Simulation summary

Cd₅ZnSSe₅ in P3m1 (-2% biaxial strain in the (0001) plane) was studied in GGA-PBEsol, where its V/N equals 26 Å^3/atom.

Within SevenNet-l3i5 (machine-learned potential), NaLaPb2O6 in P4/mmm is found to have a V/N of 15 Å^3/atom.

Within GGA-PBEsol, intermetallic V₃Mo₄ in I4/mmm (-0.75% biaxial strain in the (110) plane) is found to have a V/N of 14 Å^3/atom.

Within GGA-PBEsol, BaPd₂S₄ (barium palladium sulfide) in P2₁/m (-0.8% biaxial strain in the (001) plane) is found to have a V/N of 21 Å^3/atom.